## orthorhombic Ba6Au5 (space group Immm, no. 71)
DFT (r2SCAN) results
maximum ρλ over the transport axes: 24.7 ×10⁻¹⁶ Ω m²

## C16H28Cl6MnN4 (space group P-1)
r2SCAN+rVV10 shifted to the HSE06 gap results
n at 589 nm along the indicatrix axis 34° from the crystallographic c axis: 1.62
589 nm refractive index along an indicatrix axis inclined at 32° to a: 1.78
n at 589 nm along the indicatrix axis 59° from the crystallographic c axis: 1.80

## monoclinic Sr2Pd3Sb2 (space group C2/m, no. 12)
DFT (r2SCAN) results
ε′(633 nm): 1.2
imaginary part of the relative permittivity at 633 nm: 12

## monoclinic TlNpS2F (space group P21/m, no. 11)
r2SCAN+rVV10 results
average Tl Bader charge: 0.72 e
average Np Bader charge: 2.18 e
average S Bader charge: -1.08 e
average F Bader charge: -0.74 e